First-principles data

1. MoReS₂Se₂ in P6̄m2, hexagonal, +1.5% uniaxial strain along [11-20]: optB88-vdW density of states within about 0.2 eV of the Fermi level 0.555 states/eV per atom, energy relative to the unstrained cell 2.192 meV/atom, uniaxial stress, positive in tension 1.852 GPa
2. Al2PAs in P3m1: DFT-PBEsol elastic Debye temperature 434.9 K
3. WSSe, two-dimensional crystal, +4% uniaxial strain along a shortest lattice vector, other dimensions held: DFT-PBEsol (remark: doubtful) hole mass (harmonic mean over directions) 2.432 m_e
4. In3Al2As5 in Cm: SevenNet-0 (machine-learned potential) bulk modulus 50 GPa
5. vacancy-ordered double perovskite K₂PtI₆ in Fm3̄m, cubic: DFT-PBE formation energy -0.9 eV per atom
6. MgZnAl₄O₈ in F4̄3m, cubic, +3.6% biaxial strain in the (001) plane, other dimensions held: DFT-PBE energy relative to the unstrained cell 29.03 meV/atom, mean in-plane stress, positive in tension 12.58 GPa
7. Sr₅Ni₁₄B₁₀ in Fmmm, orthorhombic: DFT-PBE formation energy -0.2 eV per atom
8. In6AlAs5Sb2 in Cm: PBE+D3 (remark: doubtful: it includes the strain energy of another functional's geometry) formation energy -0.2 eV per atom